First-principles data

DD-RSH-CAM gives a Co-for-Ta substitution in B-Ta2O5 a nearest-neighbour Co–O distance, charge state -1 of 1.88 Å, a Δr(Co) from the lattice site, q = -1 of 0.14 Å, a nearest-neighbour Co–O distance, charge state -2 of 1.81 Å, a Δr(Co) from the lattice site, q = -2 of 0.08 Å, a nearest-neighbour Co–O distance, charge state -3 of 1.99 Å and a Δr(Co) from the lattice site, q = -3 of 0.09 Å.

r²SCAN+rVV10 gives a top Cu atom (originally bonded to 1 O) carrying 1 Cl and 1 NH3 (the surface has 1 H on its O atoms) on bare (111) facet of Cu2O (in-plane supercell area: 1.24 nm2) (remark: a state may be metastable; its electronic state is in doubt) an atomic charge of Cu from Bader analysis of 0.54 e, a total Bader charge of the ligands of -0.41 e, a Δz(Cu), outward positive of 2.23 Å and a number of surface bonds retained by the Cu atom of 0.